DFT results

An In atom (neighbours O at 2.10, 2.13, 2.19, 2.26 and 2.55 Å; H at 1.78 Å; nearest metal Ga at 3.01 Å; 1.78 Å from the defect) at an O vacancy holding two H (charge 0; as two H on metals; the missing O was bonded to 2 In and 1 Ga; nearest metals Ga at 1.8 Å, In at 2.3 Å, Zn at 2.8 Å, In at 2.9 Å and Zn at 3.5 Å) in amorphous InGaZnO$_4$ generated with a cooling rate of 270 K/ps was studied in r2SCAN (remark: not checked against measurements; a learned potential made the glass; includes a lasting rearrangement of the glass; with the core hole its sign may differ), where its initial-state In 1s core-level binding energy shift relative to the In average in the defect-free film equals 0.16 eV and its initial-state indium 1s core-electron binding energy minus that of the same atom without the defect equals 0.02 eV.